DFT results

formula & case & functional & remark & initial-state ΔBE(In 1s) vs. the In mean in the defect-free film [eV] & initial-state contribution to the In 1s binding energy shift, referenced to the same atom with no defect present [eV] \\
\hline
underdense amorphous InGaZnO$_{4}$ of density 5.53 g/cm³ & In atom (bonded to 6 O; 3.95 Å from the defect) at an O vacancy (charge +2; the missing O was bonded to 2 In, 1 Ga and 1 Zn; nearest metals Zn at 2.2 Å, In at 2.5 Å, In at 2.6 Å, Ga at 3.0 Å and Ga at 3.3 Å) & DFT (r2SCAN) & not checked against measurements; a learned potential made the glass; includes a lasting rearrangement of the glass; without the cell's charged background, about 0.2 eV higher per unit of positive charge; with the core hole its sign may differ & 0.45 & 0.31 \\